Task: estimate the r2SCAN+D3(BJ) result for Au3Ag4Cu2Bi3 (#156).
Answer: formation energy from the elements 0.24 eV/atom